Simulation summary

Fe-Co-Ni compound Fe₃Co₂Ni₇ (space group No. 5), (001)-plane biaxial strain: -2% by DFT-PBEsol => longest Ni bond length in the first coordination shell 2.483 Å, out-of-plane strain ε⊥ for the (001) orientation 1.088 %
Co-Ni compound Co₃Ni₇ (space group No. 38), -1% uniaxial deformation along [100] by DFT-PBEsol => longest Ni bond length in the first coordination shell 2.476 Å, ⟨ε⊥⟩ 0.369 %
CrNi3 (space group Pmmm), +1.5% biaxial strain in the (001) plane by DFT-PBEsol => longest Ni bond length in the first coordination shell 2.489 Å, out-of-plane strain ε⊥ for the (001) orientation -1.013 %
cobalt palladium nickel silicide CoPd₂NiSi₄ (space group No. 6), (001)-plane biaxial strain: -1% by DFT-r2SCAN => longest Ni bond length in the first coordination shell 2.799 Å, out-of-plane strain ε⊥ for the (001) orientation 0.730 %
La-Ni-Sn compound LaNiSn₂ (space group No. 63), (001)-plane biaxial strain: +0.8% by DFT-r2SCAN => longest Ni bond length in the first coordination shell 2.603 Å, out-of-plane strain ε⊥ for the (001) orientation -0.600 %
nickel silver indium antimonide Ni₃Ag₆InSb (space group No. 8), +1% uniaxial deformation along [010] by DFT-r2SCAN => longest Ni bond length in the first coordination shell 3.014 Å
Hf-Ti-Pt-Ni compound HfTiPt₃Ni₃ (space group No. 69), under 3 GPa pressure by DFT-r2SCAN => longest Ni bond length in the first coordination shell 2.751 Å, volumetric strain -1.260 %
Mn-Co-Ni compound MnCoNi₂ (space group No. 47), (001)-plane biaxial strain: +1.5% by DFT-PBEsol => longest Ni bond length in the first coordination shell 2.507 Å, out-of-plane strain ε⊥ for the (001) orientation -0.832 %
palladium platinum nickel boride PdPtNi₄B₂ (space group No. 38), (001)-plane biaxial strain: -0.8% by DFT-r2SCAN => longest Ni bond length in the first coordination shell 2.033 Å, out-of-plane strain ε⊥ for the (001) orientation 1.024 %
Ni-Ag-Cu compound NiAgCu₆ (space group No. 25), (010)-plane biaxial strain: +2% by DFT-r2SCAN => longest Ni bond length in the first coordination shell 2.666 Å, out-of-plane strain ε⊥ for the (010) orientation -1.468 %
Zr₂TiPd₂Ni₂As₄ (space group No. 6), (001)-plane biaxial strain: +1.5% by DFT-r2SCAN => longest Ni bond length in the first coordination shell 2.861 Å, out-of-plane strain ε⊥ for the (001) orientation -1.160 %
Ni-Cu-Al compound Ni₆Cu₅Al (space group No. 71), +1% uniaxial deformation along [010] by DFT-r2SCAN => longest Ni bond length in the first coordination shell 2.523 Å, ⟨ε⊥⟩ -0.438 %